Simulation summary

LC-ωPBE-D3(BJ)/SMD//B3LYP-D4 predicts that the attack of HF(aq) that breaks the Si–N bond of Si(NH2)2F-NHSiH3 (a cluster representing silicon nitride) (1 further explicit water, etchant at 1 mol/L, associative path) (remark: this method missed its lab check) has a Gibbs free energy of the reactant complex relative to the separated reactants at 25 °C of 17.1 kJ/mol, a ΔG‡(TS1) vs. separated reactants (Si–F formation, 25 °C) of 30.7 kJ/mol, a Gibbs energy change from the separated reactants to the first intermediate (adduct) at 25 °C of -54.5 kJ/mol, a free energy of the second transition state (2 hydrogen transfers) with respect to the isolated reactants at 25 °C of 24.8 kJ/mol, a ΔG(IM2) relative to isolated reactants (adduct, T = 25 °C) of -18.1 kJ/mol and a G_rel of the 3rd TS (Si-N bond-breaking step, T = 25 °C, zero at isolated reactants) of -12.5 kJ/mol.
r2SCAN-D4/SMD//B3LYP-D4 predicts that the Si-Si dimer bond cleavage step of silicon etching by aqueous OH⁻ (modeled at SiF-Si in a cage of nine Si atoms cut from Si(100) and capped with H) (plus 3 explicit H2O, etchant conc. 1 M, proceeding associatively) (remark: this method missed its lab check) has a Gibbs free energy of the reactant complex relative to the separated reactants at 25 °C of 30.7 kJ/mol, a relative Gibbs energy of TS1 (Si-O bond forming and H transfer, 25 °C, separated reactants taken as zero) of 32.8 kJ/mol, a Gibbs energy change from the separated reactants to the first intermediate (adduct) at 25 °C of -27.0 kJ/mol, a free energy of the second transition state (Si–Si bond breaking) with respect to the isolated reactants at 25 °C of -13.4 kJ/mol, a ΔG(IM2) relative to isolated reactants (bond cleaved, new group on central atom, T = 25 °C) of -32.0 kJ/mol and a Gibbs free energy of TS3 (H transfer) relative to the separated reactants at 25 °C of -31.3 kJ/mol.
PBE0-D3(BJ)/SMD//B3LYP-D4 gives Si–O hydrolysis (cluster: Si(OH)3-OSiH3, model for: SiO2, reagent and solvent: water) (2 additional explicit water molecules, pure water, associative mechanism) (remark: this method missed its lab check) a Gibbs free energy of the reactant complex relative to the separated reactants at 25 °C of 7.7 kJ/mol, a ΔG‡(TS1) vs. separated reactants (Si–O formation, 25 °C) of 56.2 kJ/mol, a ΔG(INT) vs. separated reactants (adduct, 25 °C) of 54.0 kJ/mol, a Gibbs free energy ΔG at 25 °C of the second transition state, involving cleavage of the Si–O bond and 3 hydrogen transfers, referenced to infinitely separated reactants of 88.5 kJ/mol and a Gibbs free energy change from the separated reactants to the product complex at 25 °C of 24.4 kJ/mol.
ωB97M-V/C-PCM//B3LYP-D4 gives the aqueous reaction between the F⁻ anion and Si(CH2SiH3)2(OH)-CH2SiH3 (a cluster analogue of SiC or SiCO) that breaks the Si–C linkage (plus 3 explicit H2O, etchant conc. 1 M, proceeding associatively) (remark: this method missed its lab check) a Gibbs free energy of the reactant complex relative to the separated reactants at 25 °C of 22.7 kJ/mol, a ΔG(INT) vs. separated reactants (adduct, 25 °C) of 59.9 kJ/mol, a free energy of the second transition state (Si–C bond breaking and hydrogen transfer) relative to the isolated reactants at 25 °C of 138.3 kJ/mol and a Gibbs free energy change from the separated reactants to the product complex at 25 °C of -48.1 kJ/mol.